DFT results

Task: estimate the DFT (LDA) result for ordered Ba2Sb0.25P0.75 (Amm2) (remark: doubtful: it includes the strain energy of another functional's geometry).
Answer: excess enthalpy over a mechanical mixture of I4/mmm Ba2Sb and I4/mmm Ba2P 17.94 meV per atom